orthorhombic CrOCl (chromium(III) oxychloride) (space group Pmmn) | rev-vdW-DF2 | hole effective mass (harmonic mean over directions) 0.837 m₀ | largest atomic spin magnetic moment 2.831 Bohr magnetons